Simulation summary

formula & space group & case & theory & remark & result \\
\hline
polar orthorhombic HfO2 & Pca21 & F substituting for O neighboring an O vacancy (F_O–V_O), most stable configuration of each charge state & DD-r²SCAN & not checked against measurements & algebraically smallest eigenvalue of P_ij, the elastic dipole tensor, in the -1 charge state with E_F at the valence-band edge (positive if the crystal expands) -3.6 eV; intermediate principal component of the defect elastic dipole in charge state -1, Fermi energy at the valence-band maximum, positive for a defect that expands the host 3.0 eV; maximum eigenvalue of the elastic dipole tensor P_ij for q = -1 and E_F = E_VBM (positive = expansive) 5.8 eV \\
wurtzite AlN & P63mc & Ge on N's site, in its lowest form at each charge & DD-r²SCAN & not checked against measurements & algebraically smallest eigenvalue of P_ij, the elastic dipole tensor, in the +1 charge state with E_F at the valence-band edge (positive if the crystal expands) 18.4 eV; intermediate principal component of the defect elastic dipole in charge state +1, Fermi energy at the valence-band maximum, positive for a defect that expands the host 24.1 eV; maximum eigenvalue of the elastic dipole tensor P_ij for q = +1 and E_F = E_VBM (positive = expansive) 26.9 eV \\
4H-SiC & P63mc & Rh on Si's site, in its lowest form at each charge & DFT-HSE06 & not checked against measurements & algebraically smallest eigenvalue of P_ij, the elastic dipole tensor, in the +1 charge state with E_F at the valence-band edge (positive if the crystal expands) 3.4 eV; intermediate principal component of the defect elastic dipole in charge state +1, Fermi energy at the valence-band maximum, positive for a defect that expands the host 7.3 eV; maximum eigenvalue of the elastic dipole tensor P_ij for q = +1 and E_F = E_VBM (positive = expansive) 7.3 eV \\
A-La2O3 & - & Y substituting for La (Y_La), most stable configuration of each charge state & DD-r²SCAN & the supercell may bias an open shell's anisotropy; not checked against measurements & algebraically smallest eigenvalue of P_ij, the elastic dipole tensor, in the +1 charge state with E_F at the valence-band edge (positive if the crystal expands) -5.4 eV; intermediate principal component of the defect elastic dipole in charge state +1, Fermi energy at the valence-band maximum, positive for a defect that expands the host -1.8 eV; maximum eigenvalue of the elastic dipole tensor P_ij for q = +1 and E_F = E_VBM (positive = expansive) -1.3 eV \\
indium gallium zinc oxide (InGaZnO4) & P2/m & Li substituting for Zn (Li_Zn), ordered cation arrangement, most stable geometry at each charge q & DFT-r2SCAN & not checked against measurements & algebraically smallest eigenvalue of P_ij, the elastic dipole tensor, in the -1 charge state with E_F at the valence-band edge (positive if the crystal expands) -6.9 eV; intermediate principal component of the defect elastic dipole in charge state -1, Fermi energy at the valence-band maximum, positive for a defect that expands the host -2.4 eV; maximum eigenvalue of the elastic dipole tensor P_ij for q = -1 and E_F = E_VBM (positive = expansive) -1.3 eV \\
Si-I & - & interstitial As (As_i), most stable configuration of each charge state & DD-r²SCAN & - & algebraically smallest eigenvalue of P_ij, the elastic dipole tensor, in the -1 charge state with E_F at the valence-band edge (positive if the crystal expands) 3.5 eV; intermediate principal component of the defect elastic dipole in charge state -1, Fermi energy at the valence-band maximum, positive for a defect that expands the host 6.2 eV; maximum eigenvalue of the elastic dipole tensor P_ij for q = -1 and E_F = E_VBM (positive = expansive) 24.3 eV \\
α-Al2O3 & R-3c & Ga substituting for Al (Ga_Al), most stable configuration of each charge state & DD-r²SCAN & not checked against measurements & minimum principal component of the elastic dipole tensor for q = 0 (positive = expansive) 4.1 eV; intermediate eigenvalue of the elastic dipole tensor in charge state 0 (positive for lattice expansion) 5.1 eV; highest principal component of the elastic dipole tensor, P_max (charge state 0, positive for expansion of the host) 5.1 eV \\
wurtzite GaN & P63mc & Li substituting for Ga neighboring a N vacancy (Li_Ga–V_N), most stable configuration of each charge state & DFT-HSE06 & not checked against measurements & algebraically smallest eigenvalue of P_ij, the elastic dipole tensor, in the +1 charge state with E_F at the valence-band edge (positive if the crystal expands) 7.9 eV; intermediate principal component of the defect elastic dipole in charge state +1, Fermi energy at the valence-band maximum, positive for a defect that expands the host 11.1 eV; maximum eigenvalue of the elastic dipole tensor P_ij for q = +1 and E_F = E_VBM (positive = expansive) 12.5 eV \\
β-Si3N4 & - & interstitial H neighboring interstitial H (H_i–H_i), most stable configuration of each charge state & DFT-HSE06 & the pair may not be bound; not checked against measurements & algebraically smallest eigenvalue of P_ij, the elastic dipole tensor, in the +2 charge state with E_F at the valence-band edge (positive if the crystal expands) 4.0 eV; intermediate principal component of the defect elastic dipole in charge state +2, Fermi energy at the valence-band maximum, positive for a defect that expands the host 9.0 eV; maximum eigenvalue of the elastic dipole tensor P_ij for q = +2 and E_F = E_VBM (positive = expansive) 9.0 eV \\
alpha-quartz SiO2 & P3221 & As on Si's site next to interstitial O, in its lowest form at each charge & DD-r²SCAN & not checked against measurements & algebraically smallest eigenvalue of P_ij, the elastic dipole tensor, in the -1 charge state with E_F at the valence-band edge (positive if the crystal expands) -0.3 eV; intermediate principal component of the defect elastic dipole in charge state -1, Fermi energy at the valence-band maximum, positive for a defect that expands the host 8.7 eV; maximum eigenvalue of the elastic dipole tensor P_ij for q = -1 and E_F = E_VBM (positive = expansive) 11.5 eV \\